First-principles data

According to r²SCAN+rVV10, Mo(CO)6 adsorbed on a full inhibitor layer of 1,2,4-triazole (bound by triazole → C2H2N3* + ½ H2; 5.6 per nm²), less one molecule per cell, on bare (100) face of TiN (slab cell with a surface area of 1.78 nm²) has a shortest distance from the molecule's O to the surface's Ti of 2.77 Å, a height of the precursor's Mo above the undisturbed layer's top heavy atom of 1.6 Å and a net Bader charge of the adsorbed molecule of -0.02 e.